crystal; space group; system; functional; remark; highest phonon wavenumber at q = 0 (without LO–TO splitting) [cm^-1]
AuFe₂Pd₃; P4/mmm, #123; -; SevenNet-l3i5 (machine-learned potential); without LO-TO splitting; 431
MgS₃Sn; Pnma, #62; -; DFT (r2SCAN); without LO-TO splitting; 368
AgBrCl₃Ga; P1, #1; +2% [100] uniaxial strain, lateral dimensions fixed; hybrid DFT (HSE06); without LO-TO splitting; 359
BaPtZn; P63/mmc; -; DFT (r2SCAN); without LO-TO splitting; 170
As₃Ga₃In₂Sb₂; R3m, #160; -; DFT-PBEsol; without LO-TO splitting; 253
Co₂N; Pnnm, #58; +5.4% [001]/[100] shear strain; PET-OMAD-S (machine-learned potential); without LO-TO splitting; 656
BaC₂MgO₆; R3̄, #148; -; MACE-MPA-0+D3(BJ) (machine-learned potential); without LO-TO splitting; 1405
CuIr₂Ta; I4/mmm, #139; (001) biaxial strain, ε∥ = +1.6%, ε⊥ = 0; DFT-PBEsol; without LO-TO splitting; 192
Ag₂BeGeTe₄; I4̄2m, #121; -; PET-OMAD-S (machine-learned potential); without LO-TO splitting; 448
AlO₆RuSr₂; Fm3̄m, #225; under biaxial strain of +1.5% in the (001) plane; DFT-PBEsol; "not the ground state; without LO-TO splitting"; 790
In6GaSb7; R3m; -; PET-MAD-S 1.6 (machine-learned potential); without LO-TO splitting; 205
Ag₂As₂BaCa; P3̄m1, #164; under biaxial strain of +2% in the (112̄0) plane; BEEF-vdW; "doubtful: differences from other cells or methods may come from unequal k-meshes, smearings or other settings; without LO-TO splitting"; 174
ZrPd2Zn3; P4mm; -; MACE-MPA-0 (machine-learned potential); without LO-TO splitting; 161
Ca2CdBi2; Cmc21; -; DFT (r2SCAN); without LO-TO splitting; 213
At₃Ga₂; I4₁/amd, #141; (110) biaxial strain, ε∥ = +1.5%, ε⊥ = 0; PET-MAD-S 1.6 (machine-learned potential); without LO-TO splitting; 118
AsB₄PSb₂; Pmm2, #25; -; DFT (r2SCAN); without LO-TO splitting; 707